First-principles data

Formula; Symmetry; Case; Method; Computed band gap [eV]
Pd4Rh; R-3m; (10-11) slab, 9.4 Å thick; rev-vdW-DF2; 0.00